Calculated properties

r2SCAN+rVV10 run on Sb4Se3 (space group R-3m) finished: bulk modulus = 36 GPa